Simulation summary

Within transition-state theory with Eckart tunneling on PBE0-D3(BJ)//ωB97X-D3(BJ), the gas-phase protolysis Si(CH3)3(N(CH3)2) + HCOOH → Si(CH3)2(N(CH3)2)(OCHO) + CH4 (remark: the same calculation in ωB97M-V missed its lab check on rates) is found to have a log10 k at 100 °C (high-pressure limit, k in cm³ molecule⁻¹ s⁻¹) of -36.2, a log10 k at 200 °C (high-pressure limit, k in cm³ molecule⁻¹ s⁻¹) of -31.9, a log10 k at 300 °C (high-pressure limit, k in cm³ molecule⁻¹ s⁻¹) of -29.1 and a log10 k at 400 °C (high-pressure limit, k in cm³ molecule⁻¹ s⁻¹) of -27.0.
Within PBE0-D3(BJ), the gas-phase reaction WCl3(NH2)3 → WCl2(NH2)3 + Cl is found to have a BDE at 298 K of 230.9 kJ/mol and an entropy of reaction at 298 K and 1 bar of 144 J/(mol K).
Within TASK, oxygen vacancy near the a-Al2O3/a-InGaZnO4 interface (d = 5.1 Å from interface 1 into a-Al2O3, local coordination 4 × Al) (remark: one site in one model; a nearby site is lower; a lower state of another sort isn't counted; a lower structure may be missing; the same calculation in HSE06 missed its lab check) is found to have a disproportionation energy U_eff for 2 D^q → D^(q+1) + D^(q−1), q = +1 of -0.20 eV.
Within LAK on r²SCAN geometries, an O atom (bonded to 3 In and 1 Zn; 2.84 Å from the defect) at interstitial H (charge -1; as H on metal; nearest metals In at 1.8 Å, In at 2.8 Å, Ga at 3.0 Å, Zn at 3.2 Å and In at 3.3 Å) in low-density amorphous structure of InGaZnO4 at 5.24 grams per cubic centimetre (remark: such values missed their lab check; a learned potential made the glass; usually not the lowest form at this charge; includes a lasting rearrangement of the glass; the sign means little, as η is near 1) is found to have a ¹⁷O C_Q of -1.43 MHz.
the reaction Co(CH3C(O)CHC(CH2)O)* → Co* + CH3C(O)CHC(CH2)O* on Al/Co-terminated CoAl(110) was studied in harmonic transition-state theory on rev-vdW-DF2 (remark: this method missed its lab check on barriers; the saddle has no imaginary mode on a rigid slab; the program warned about an electronic state), where its log10 of the forward rate coefficient in s⁻¹ at 200 °C equals 6.9, its log10 of the forward rate coefficient in s⁻¹ at 300 °C equals 7.7 and its log10 of the forward rate coefficient in s⁻¹ at 400 °C equals 8.4.
Within ωB97M-V//ωB97X-D3(BJ), the dissociative attachment of a free electron to MoI4 (gas phase, products MoI3⁻ and I) (remark: not checked against measurements; unsure, as CCSD(T) disagrees) is found to have a thermodynamic threshold (T = 0 K) of -1.13 eV.
Ti on Ga's site at the antiphase boundary on (110) in GaAs [F-43m] (after sliding sideways from the ideal structure, charge +1, relative to its site in the bulk) was studied in PBEsol on rescaled r²SCAN geometries (VASP) (remark: not checked against measurements), where its E_site at d = 0.9 Å from the fault center (neighbors: 1 Ga, 3 As) equals 0.629 eV and its relative energy of the site adjacent to 4 arsenic atoms at a distance of 3.0 Å from the middle of the fault equals -0.030 eV.
the dissociative attachment of a free electron to CoF(CO) (gas phase, products Co(CO)⁻ and F) was studied in CCSD(T)//ωB97X-D3(BJ) (remark: not checked against measurements), where its thermodynamic threshold (T = 0 K) equals 4.60 eV.
a freestanding (110)-oriented rutile SnO2 (P42/mnm) film 3 cation layers thick (without adsorbed species) was studied in one-shot HSE06 on r²SCAN+rVV10 orbitals and geometries (remark: not checked against measurements), where its surface energy per unit area (mean of both faces) equals 1.29 J/m^2 and its formation energy from the bulk rutile polymorph (P42/mnm) equals 579.1 meV per cation.
platinum cluster (n = 4) on a bare GaN(10-10) substrate (best structure from the search, no reaction with the substrate) was studied in HSE06+D3(BJ)//r²SCAN+rVV10 (remark: the same calculation in r2SCAN+rVV10 missed its lab check), where its energy gain per atom on clustering of isolated adatoms (positive if clustering is favorable) equals 0.59 eV, its binding energy per atom relative to free atoms (positive = bound) equals 4.40 eV and its dissociation energy into adsorbed 2-atom and 2-atom clusters equals 1.48 eV.
Within harmonic transition-state theory on r²SCAN+rVV10//rev-vdW-DF2, Al(CH3)2F(a) → Al(CH3)2(a) + F(a) on RhAl(110)-Al/Rh (remark: the same calculation in rev-vdW-DF2 missed its lab check on barriers) is found to have a log10 of the forward rate coefficient in s⁻¹ at 200 °C of 3.5, a log10 of the forward rate coefficient in s⁻¹ at 300 °C of 5.4, a log10 of the forward rate coefficient in s⁻¹ at 400 °C of 6.8, a log10 kb (s⁻¹ per site, unit coverages) at 300 °C of 11.5 and a log10 of the fraction of gas-phase collisions with the surface that lead to reaction at 300 °C of 0.0.
Within CCSD(T)//ωB97X-D3(BJ), dissociative electron ionisation of an isolated SbFCl2 molecule into SbCl2⁺, atomic fluorine and 2 outgoing electrons (remark: not checked against measurements) is found to have a thermodynamic threshold (T = 0 K) of 12.97 eV.
β-Ga2O3 (C2/m) containing W_Ga defects at 9.5×10²⁰ cm⁻³ (2.5% of all Ga sites) (neutral dopant in a periodic supercell, site coordinated by 6 O, undoped r2SCAN lattice parameters, without SOC) was studied in r2SCAN (remark: the same calculation in HSE06 missed its lab check; dopant states pin the Fermi level, so the carrier count is an estimate), where its εF − εv equals 3.477 eV and its increase in the optical gap ΔEg,opt equals 0.511 eV.
Within HSE06 (relaxed in HSE06), O at an interstitial site in amorphous In-Ga-Zn oxide (In:Ga:Zn = 4:2:3 at. ratio) (site geometry at q = 0: peroxide, O(1)–Zn 1.91 Å, O(1)–In 2.18 Å, O(2)–In 2.22, 2.28, 2.31 Å) (remark: a learned potential made the glass; not checked against measurements, and a related check on crystals missed; one site in one model) is found to have a (-1/-2) thermodynamic transition level below the conduction band edge of 1.44 eV and a (-1/-2) thermodynamic transition level above the valence band edge of 0.76 eV.
The reaction C6H13S* + H* → HexSH at a full inhibitor layer of hexanethiol (bound by HexSH + OH* → C6H13S* + H2O; 4.5 per nm²) on amorphous Al2O3 with 7.2 OH/nm² (cell footprint 1.11 nm²) was studied in rev-vdW-DF2//r²SCAN+rVV10 (remark: r2SCAN+rVV10 missed its lab check on layers' densities and losses; one patch of a glass that a learned potential made; the slab has a lower form), where its barrier height equals 1.06 eV, its ΔE_rxn to the adsorbed products equals 0.33 eV, its energy of reaction to the separated products equals 1.82 eV and its energy cost of desorbing the volatile by-product equals 1.49 eV.
the aqueous conversion of [Pb(H2PO4)(H2O)4]⁺ (roughly square pyramidal, singlet, ligand bound by 1 phosphoryl O, protonated at phosphoryl O ×2) to [Pb(H2PO4)(H2O)3]⁺ (seesaw, singlet, ligand bound by 1 phosphoryl O, protonated at phosphoryl O ×2) (balanced by liquid water; ligand, in any protonation state: phosphate) was studied in LC-ωPBE-D3(BJ)/SMD//B3LYP-D4 with no outer waters (remark: not checked against measurements), where its ΔG° at 25 °C equals -6.2 kJ/mol.